compound, space group, system, functional, result
Ta2Sr2O7, "Cmcm, no. 63", -, r²SCAN+rVV10, ΔE_f -3.4 eV per atom
Au13Cu2, "P-1, no. 2", -, r²SCAN, G-modulus 19 GPa; Young's modulus 55 GPa
Al2WO6, Pbcn, -, r²SCAN+U, net magnetization 0.0 μB/atom
Lu2Hf2ZrC2N3, I4/mmm, -, r²SCAN, mass per unit volume 11.32 g cm⁻³; energy relative to the most stable decomposition products 35 meV/atom; E_coh 7.31 eV per atom; DOS(E_F) 0.14 per eV per atom
Mo2O11As2, "P4/n, no. 85", (0 0 1) surface plane, r²SCAN+rVV10, semilocal IP 8.90 eV; χ (semilocal DFT) 6.61 eV
MoSr24Si7O8, "Pm, no. 6", -, r²SCANh, calculated electronic band gap 0.9 eV
CoRh2Zn, P4/mmm, -, r²SCAN, mean atomic volume 13 Å³ per atom
Sc5Ir4Ga, Cmmm, (110) surface, r²SCAN, γ_surf 1.9 J m⁻²
BaSc2Se4, Pnma, -, r²SCAN, ΔE_f -2.1 eV per atom
CaMg15O16, Pmma, -, "HSE06 (on a learned potential's structures, which DFT didn't relax again where its forces were small, with any size correction from that potential's own relaxations, and in HSE06's lattice)", HSE06 migration barrier of interstitial H along the lowest-energy path 0.37 eV
Mn2LiRbAs2, "P4/nmm, no. 129", -, r²SCAN, mean atomic volume 22 Å³ per atom
Th6GaBaN4, "P4/mmm, no. 123", -, r²SCAN, bulk modulus B_0 85 GPa